Computed values

Crystal & Symmetry & Functional & Result \\
\hline
La2Pt2SbP & P3m1 & AM05 & atomic volume 22.7 A^3/atom \\
Hf2TiAl & Fm-3m & HSE & electronic density of states near the Fermi level (within about 0.2 eV) 0.591 states/eV per atom; electron spin polarization in an energy window around EF -52.77 %; maximum local spin moment 1.825 Bohr magnetons \\